Relaxed structures from a DFT study of the reaction SiH4* → SiH3* + H* on Si-terminated NbSi2(10-12) precovered with 5.2 I per nm²

They can include metastable forms and reference structures, such as a clean host or a free molecule. Learned potentials proposed many of the starting structures, and made any amorphous part.

A slab (I8Nb27Si60), relaxed in rev-vdW-DF2 with the first 45 atoms held:
95
Lattice="14.3393 0 0 -4.658 10.7008 0 0 0 22.5" pbc="T T F"
Si 10.837 1.617 6
Si 6.56 2.243 6.037
Si -0.275 5.184 6
Si 9.787 5.81 6.037
Si 2.952 8.751 6
Si -1.325 9.377 6.037
Si 13.782 0.504 6.487
Si 2.67 4.071 6.487
Si 5.897 7.638 6.487
Nb 8.364 0.541 6.881
Si 4.105 1.081 6.863
Nb 11.592 4.108 6.881
Si 7.332 4.648 6.863
Nb 0.479 7.674 6.881
Si 10.559 8.215 6.863
Nb 0.284 2.986 7.313
Nb 3.511 6.553 7.313
Nb 6.738 10.12 7.313
Nb 1.702 0.082 7.744
Nb 4.929 3.648 7.744
Nb 8.156 7.215 7.744
Si 9.119 3.031 7.763
Si -1.993 6.598 7.763
Si 1.234 10.165 7.763
Si 12.238 1.901 8.138
Si 1.126 5.468 8.138
Si 4.353 9.035 8.138
Si 6.803 2.023 8.588
Si 2.526 2.649 8.626
Si 10.03 5.59 8.588
Si 5.753 6.216 8.626
Si -1.082 9.157 8.588
Si 8.981 9.783 8.626
Si 9.748 0.911 9.076
Si -1.364 4.478 9.076
Si 1.863 8.045 9.076
Nb 4.331 0.947 9.47
Si 0.071 1.487 9.451
Nb 7.558 4.514 9.47
Si 3.298 5.054 9.451
Nb 10.785 8.081 9.47
Si 6.525 8.621 9.451
Nb 10.589 3.393 9.901
Nb -0.523 6.96 9.901
Nb 2.704 10.526 9.901
Nb 12.011 0.498 10.286
Si 5.083 3.421 10.319
Nb 0.897 4.067 10.289
Si 8.32 7.002 10.329
Nb 4.128 7.639 10.292
Si -2.799 10.569 10.312
Si 8.219 2.296 10.706
Si 11.453 5.864 10.708
Si 0.34 9.429 10.704
Si 2.714 2.436 11.226
Si 12.84 3.061 11.153
Si 5.912 5.977 11.239
Si 1.733 6.624 11.155
Si 4.946 10.208 11.155
Si 9.148 9.552 11.262
Si 5.718 1.345 11.726
Si 8.951 4.876 11.756
Si -2.162 8.447 11.764
Nb 0.295 1.387 12.002
Nb 3.52 4.927 12.028
Nb 6.724 8.529 11.999
Si 10.466 1.855 12.18
Si -0.632 5.425 12.175
Si 2.557 9.01 12.203
Nb 3.354 0.214 12.381
Nb 6.549 3.772 12.431
Nb 9.806 7.336 12.447
Nb 7.984 0.825 12.842
Nb 11.234 4.376 12.84
Nb 0.119 7.951 12.844
Si 12.28 0.367 12.911
Si 1.191 3.933 12.914
Si 4.385 7.529 12.91
Si 7.437 6.327 13.102
Si -3.651 9.905 13.138
Si 4.097 2.619 13.218
Si 8.902 3.115 13.518
Si -2.198 6.673 13.521
Si 0.958 10.306 13.531
Si -1.018 2.977 13.747
Si 2.166 6.522 13.738
Si 5.331 10.046 13.741
I 6.381 5.094 15.099
I 9.614 8.617 15.121
I 6.842 0.58 15.558
I 10.186 3.977 15.563
I -0.934 7.544 15.568
I -0.488 2.334 16.142
I 2.599 5.879 16.161
I 5.759 9.42 16.169
